Q: What does PBEsol give for Mo replacing Cr in CaCr2B6 (space group Immm) (1 in 6)?
A: The lattice constant a is 3.035 Å, the lattice constant b is 6.612 Å, the lattice constant c is 8.285 Å, the mean dopant–neighbour distance over the 10 closest atoms is 2.230 Å and the relative change in volume per atom is 2.540 %.

Task: estimate the r2SCAN result for a neutral Sn antisite on the S site (site 5 of 8) in Ti2SnPtS8 (space group P3m1) (36-atom cell).
Answer: net μ_spin per cell 0.000 Bohr magnetons and maximum spin magnetic moment on a single atom 0.000 Bohr magnetons